Computed values

With r2SCAN with HSE06 band edges, we obtain for a Sb3Fe/SiO2 gate stack (remark: a learned potential made the glass; doubtful) a hole barrier of 4.826 eV. Calculations on a Pd3Co/Al2O3 gate stack with r2SCAN with HSE06 band edges (remark: a learned potential made the glass; doubtful) yield a hole barrier of 3.436 eV. With r2SCAN with HSE06 band edges, we obtain for a Mo3Si/HfSiO4 gate stack (remark: a learned potential made the glass; doubtful) a hole barrier of 4.416 eV. Calculations on largely disordered AlPb on amorphous HfSiO4 with r2SCAN with HSE06 band edges (remark: a learned potential made the glass; doubtful) yield a hole barrier of 4.875 eV. With r2SCAN+rVV10 with HSE06 band edges, we obtain for Fd-3m LiZn(100) on Pbca PdSe2(001) (remark: this method failed a lab check: a barrier's change between two metals on one substrate) a hole barrier of 0.19 eV. Calculations on largely disordered Cd3Hf on amorphous HfO2 with 4.5 O/nm² between them with r2SCAN with HSE06 band edges (remark: a learned potential made the glass; doubtful) yield a hole barrier of 3.899 eV. With r2SCAN with HSE06 band edges, we obtain for a crystalline Nb3MoN4/ZrO2 gate stack, with 4.5 interfacial O atoms per nm² (remark: a learned potential made the glass; doubtful) a hole barrier of 3.244 eV. Calculations on amorphous Ga0.9Hf0.1O1.55 on GaN with r2SCAN with hybrid band edges (remark: a learned potential made the glass) yield a hole barrier of 1.16 eV.